Simulation summary

SrTa2O6 (strontium metatantalate) (P-31m), (11-20) facet, 10.6 Å slab | LDA (remark: doubtful: it includes the strain energy of another functional's geometry) | surface energy 1.07 J/m²
CaMg3Sr2(110) surface (P4/mmm), 5.7 Å slab | HSE06 (remark: doubtful: it includes the strain energy of another functional's geometry) | surface energy 0.49 J/m²
CaCuGa2Pd(100) surface (I-4m2), 8.5 Å slab | r2SCAN+SOC | surface energy 1.06 J/m²
BaAs3 (P21/c), (010) surface, 11.7 Å film | PBEsol | surface energy 0.47 J/m²
AgCs2CuO4(010) surface (Amm2), 13.0 Å slab | HISS (remark: doubtful: it includes the strain energy of another functional's geometry) | surface energy 0.17 J/m²
AuGeLa(11-20) surface (P-6m2), 6.6 Å slab | r2SCAN+SOC (remark: doubtful: it includes the strain energy of another functional's geometry) | surface energy 1.20 J/m²
B2 AlOs(110) surface, 10.6 Å slab | HSEsol (remark: doubtful: it includes the strain energy of another functional's geometry) | surface energy 2.91 J/m²
Al2Cu5Si(100) surface (I4/mmm), 3.8 Å slab | HSE06 (remark: doubtful: it includes the strain energy of another functional's geometry) | surface energy 1.27 J/m²
GaO2Tl(010) surface (Ima2), 8.0 Å slab | HSE06 | surface energy 0.73 J/m²
KMgSbCl6 (P312), (11-20) surface, 10.0 Å film | r2SCAN | surface energy 0.18 J/m²
hcp Ni (P63/mmc), (11-20) surface, 3.7 Å film | PBEsol | surface energy 2.67 J/m²; vs measured: Ni (Fm-3m): mean surface energy 1.9 J/m² (solid-vapour, near melting point)
NaS2Zr(11-20) surface (R-3m), 9.1 Å slab | PBEsol | surface energy 0.77 J/m²
FeMnNi2(110) surface (Pmmm), 6.0 Å slab | MEAM (force field) (remark: not the ground state) | surface energy 1.74 J/m²
Ca2CdSb2(010) surface (Pnma), 9.2 Å slab | r2SCAN | surface energy 0.81 J/m²
CoAl (cobalt aluminide) (P213), (001) facet, 6.8 Å slab | PBEsol | surface energy 2.35 J/m²
Nb5V(110) surface (C2/m), 6.1 Å slab | HISS+SOC (remark: doubtful: it includes the strain energy of another functional's geometry) | surface energy 2.57 J/m²
In3S2Se2(010) surface (C2/m), 3.9 Å slab | PET-OMat-S (machine-learned potential) | surface energy 0.20 J/m²
Cs2TiF6 (cesium hexafluorotitanate) (Fm-3m), (110) facet, 6.4 Å slab | optB88-vdW (remark: doubtful: it includes the strain energy of another functional's geometry) | surface energy 0.26 J/m²
orthorhombic nickel germanide(110) surface, 7.2 Å slab | optB86b-vdW (remark: doubtful: it includes the strain energy of another functional's geometry) | surface energy 1.86 J/m²
K6AsBi (P-6m2), (11-20) surface, 5.9 Å film | r2SCAN | surface energy 0.19 J/m²
AuGa3Sc2(11-20) surface (P3m1), 10.8 Å slab | r2SCAN-L (remark: doubtful: it includes the strain energy of another functional's geometry) | surface energy 1.30 J/m²
Ru (ruthenium) (R-3m), (0001) facet, 17.1 Å slab | WC (remark: doubtful: it includes the strain energy of another functional's geometry) | surface energy 2.82 J/m²
KS2Sc(11-20) surface (R-3m), 7.6 Å slab | HISS (remark: doubtful: it includes the strain energy of another functional's geometry) | surface energy 0.61 J/m²
CsHS (cesium hydrosulfide) (I4/m), (101) facet, 6.0 Å slab | PBEsol | surface energy 0.17 J/m²
Hg2ZnS3 (Cmc21), (100) surface, 18.1 Å film | PBEsol | surface energy 0.25 J/m²
AsSr(11-20) surface (P-6m2), 7.2 Å slab | PBEsol | surface energy 0.88 J/m²
AcOH (R-3m), (10-10) surface, 3.6 Å film | HSE06 (remark: doubtful: it includes the strain energy of another functional's geometry) | surface energy 0.87 J/m²
Al4CuNiRu2(100) surface (I4mm), 4.0 Å slab | r2SCAN | surface energy 2.12 J/m²
La2Rh2Zn(001) surface (C2/c), 11.5 Å slab | HSE06 (remark: doubtful: it includes the strain energy of another functional's geometry) | surface energy 1.23 J/m²
O2TeU2(101) surface (I4/mmm), 3.7 Å slab | PBEsol+U (remark: doubtful: it includes the strain energy of another functional's geometry) | surface energy 0.37 J/m²
Au3Ag3Ga (P63/m), (10-10) surface, 13.1 Å film | HSE06 (remark: doubtful: it includes the strain energy of another functional's geometry) | surface energy 0.84 J/m²
Pb5S2SeTe2(010) surface (Imm2), 9.3 Å slab | SevenNet-0 (machine-learned potential) | surface energy 0.14 J/m²